Computed values

With r2SCAN+U, we obtain for MnSc2CrO6 (P21/c) (at 300 K) a frequency ω at which the normalized cumulative κ_L reaches 50% of 86 cm^-1 and a frequency ω at which the normalized cumulative κ_L reaches 90% of 281 cm^-1.
With r2SCAN+rVV10, we obtain for Sc2CF2 (R-3m) (at 600 K) a frequency ω at which the normalized cumulative κ_L reaches 50% of 116 cm^-1 and a frequency ω at which the normalized cumulative κ_L reaches 90% of 247 cm^-1.
With r²SCAN, we obtain for EuSnTeO6 (P312, no. 149) (at T = 300 K) a frequency ω at which the normalized cumulative κ_L reaches 50% of 62 cm^-1 and a frequency ω at which the normalized cumulative κ_L reaches 90% of 158 cm^-1.
Calculations on CaAsP (C2, no. 5) (at T = 300 K) with r²SCAN yield a frequency ω at which the normalized cumulative κ_L reaches 50% of 60 cm^-1 and a frequency ω at which the normalized cumulative κ_L reaches 90% of 124 cm^-1.